Simulation summary

near-interface V_O–F complex for SiO₂ on strain-relaxed Si₀.₂₅Ge₀.₇₅(001), within non-crystalline SiO₂, 0.0 Å from interface no. 1 by HSE06 (remark: one site in one model; not checked against measurements) → energy gained by binding F, relative to interstitial F 8.6 Å into Si₀.₂₅Ge₀.₇₅, for E_F at the Si₀.₂₅Ge₀.₇₅ valence-band edge 1.63 eV